DFT results

[r²SCAN] Sc2TaC3 (space group C2/m): width of the hyperbolic region = 0.00 eV, average interband ε₂ between 800 and 2500 nm = 24
[r²SCAN] MgZrPd2Zn2 (space group P-3m1): width of the hyperbolic region = 0.00 eV, average interband ε₂ between 800 and 2500 nm = 34
[r²SCAN] SnNb3S6 (space group P6_322): width of the hyperbolic region = 0.41 eV, average interband ε₂ between 800 and 2500 nm = 2.2
[r²SCAN] CaY3Au4 (space group R-3m): width of the hyperbolic region = 0.00 eV, average interband ε₂ between 800 and 2500 nm = 26
[r²SCAN] MgAg7In2Sn2 (space group I4/mmm): width of the hyperbolic region = 0.00 eV, average interband ε₂ between 800 and 2500 nm = 72
[r²SCAN] Ca2Ni3Cu (space group R-3m): width of the hyperbolic region = 0.00 eV, average interband ε₂ between 800 and 2500 nm = 41
[r²SCAN] Mg4Cu2In5 (space group P2/m): width of the hyperbolic region = 0.00 eV, average interband ε₂ between 800 and 2500 nm = 76
[r²SCAN] Ru2Rh6Pt (space group C2/m): width of the hyperbolic region = 0.00 eV, average interband ε₂ between 800 and 2500 nm = 102
[r²SCAN] CuAuGa4 (space group P4/mmm): width of the hyperbolic region = 0.00 eV, average interband ε₂ between 800 and 2500 nm = 45
[r²SCAN] BaSr2Zn9 (space group R-3m): width of the hyperbolic region = 0.00 eV, average interband ε₂ between 800 and 2500 nm = 57
[r²SCAN] LaCu2Ga3 (space group P6/mmm): width of the hyperbolic region = 0.00 eV, average interband ε₂ between 800 and 2500 nm = 29
[r²SCAN] Y3Rh8Zn (space group R3m): width of the hyperbolic region = 0.00 eV, average interband ε₂ between 800 and 2500 nm = 60
[r²SCAN] Zr4RhSi (space group I422): width of the hyperbolic region = 0.00 eV, average interband ε₂ between 800 and 2500 nm = 56
[r²SCAN] La2Pt4InSi3 (space group P-4m2): width of the hyperbolic region = 0.00 eV, average interband ε₂ between 800 and 2500 nm = 34
[r²SCAN] Ga5Sn (space group Immm): width of the hyperbolic region = 0.00 eV, average interband ε₂ between 800 and 2500 nm = 71
[r²SCAN] SrPd4SnP2 (space group P4/mmm): width of the hyperbolic region = 0.00 eV, average interband ε₂ between 800 and 2500 nm = 25
[r²SCAN] Nb3GaCN (space group P-3m1): width of the hyperbolic region = 0.00 eV, average interband ε₂ between 800 and 2500 nm = 42
[r2SCAN+rVV10] CsRbAgCl4 (space group Cmcm): width of the hyperbolic region = 0.89 eV, average interband ε₂ between 800 and 2500 nm = 3.7
[r²SCAN] Ca2Zn2In3 (space group Cmcm): width of the hyperbolic region = 0.00 eV, average interband ε₂ between 800 and 2500 nm = 34
[r²SCAN] Mg2Zr3PdPt2Al (space group Amm2): width of the hyperbolic region = 0.00 eV, average interband ε₂ between 800 and 2500 nm = 36
[r²SCAN] Sr2Mg5As3N2 (space group I4/mmm): width of the hyperbolic region = 0.00 eV, average interband ε₂ between 800 and 2500 nm = 6.1
[r²SCAN] SrYAl6 (space group Pmm2): width of the hyperbolic region = 0.00 eV, average interband ε₂ between 800 and 2500 nm = 43
[r²SCAN] BaRhIn4 (space group Pmma): width of the hyperbolic region = 0.00 eV, average interband ε₂ between 800 and 2500 nm = 32
[r²SCAN] Ba2Pd4GaGe3 (space group P-4m2): width of the hyperbolic region = 0.00 eV, average interband ε₂ between 800 and 2500 nm = 40